First-principles data

Task: estimate the r²SCAN+rVV10 result for the reaction La-O-H* + Zr(NMe2)4 → La-O-Zr(NMe2)3* + HNMe2 (next cycle's ligand exchange; following O-H* + LaCp3 → O-La(C5H5)2* + CpH and then O-La(C5H5)2* + H2O → O-La(C5H5)(OH)* + CpH and then O-La(C5H5)(OH)* + H2O → O-La(OH)2* + CpH; the grafted La is bonded to two O and two OH of the surface) on hydroxylated α-cristobalite SiO2(101) (single silanols, 4.9 OH/nm²) (A_cell = 1.63 nm²) (remark: the starting surface has a lower form).
Answer: TS bond length of the new H-N bond 1.43 angstrom, TS bond length of the new Zr-O bond 2.11 angstrom, TS bond length of the scissile O-H bond 1.14 angstrom, TS bond length of the scissile Zr-N bond 2.25 angstrom and lower limit of the transition-state imaginary vibrational frequency 918 cm^-1